Computed values

- orthorhombic LiPdGeO4 (Imma): r2SCAN net magnetic moment 0.00 μB per atom
- monoclinic KPbTiCl6 (Cc): r2SCAN+U+rVV10 net magnetic moment 0.11 μB per atom
- cubic MnCoSb (Fm-3m): r2SCAN net magnetic moment 1.22 μB per atom [experiment: saturation moment per atom = 1.27 μB (Fm-3m superstructure of C1b, stoichiometric bulk sample)]
- monoclinic Ca2MnGe2 (C2/m): r2SCAN net magnetic moment 0.00 μB per atom